- non-crystalline Al2O3 with 7.2 surface OH groups per square nanometer, MoO2Cl2 adsorbed on a full inhibitor layer of hexamethyldisilazane (bound by SiMe3(NHSiMe3) + H* → SiC3H9* + SiC3H11N; 2.7 per nm²), less one molecule per cell,, 1.11 nm² surface unit cell: transition-state theory on rev-vdW-DF2//r²SCAN+rVV10 (remark: not checked against measurements; one patch of a glass that a learned potential made; the slab has a lower form; with estimated vibrations) molecular desorption activation energy from the local Arrhenius slope at 400 °C 0.95 eV, log10 k_des (k_des in s⁻¹) for desorption of the intact molecule at 250 °C 8.6, log10 k_des (k_des in s⁻¹) for desorption of the intact molecule at 400 °C 10.7, log10 k_des (k_des in s⁻¹) for desorption of the intact molecule at 550 °C 12.0